Q: What does r2SCAN+rVV10 give for La$_{3}$Au$_{3}$Sb$_{4}$ [I$\bar{4}$3d, cubic] (at 300 K)?
A: The frequency below which heat is carried (50%) is 27 cm-1 and the frequency below which heat is carried (90%) is 56 cm-1.